Computed values

compound  symmetry  functional  result
Fe₂CrAl  Fm-3m  DFT-r2SCAN  optical absorption per unit volume of a small spherical particle in water between 400 and 700 nm 12 μm²/μm³; optical absorption per unit volume of a small spherical particle in water between 700 and 1350 nm 4.1 μm²/μm³
IrPdCuGa  F-43m  DFT-r2SCAN  single-crystal elastic constant C11 264 GPa; single-crystal elastic constant C12 190 GPa; single-crystal elastic constant C44 109 GPa
AgTaS3  Cmcm  DFT-r2SCAN  threshold photon energy ħω_ib for interband absorption 0.34 eV; solar absorptance of an opaque sample 65 %; daylight transmission at 10 nm thickness 45 %; hyperbolic window width 0.00 eV; mean imaginary part of the interband dielectric function from 800 to 2500 nm 2.5
Nb₅Ni₄P₄  I4/m  DFT-r2SCAN  average QTAIM charge of Nb 1.04 e; average QTAIM charge of Ni -0.09 e; average QTAIM charge of P -1.20 e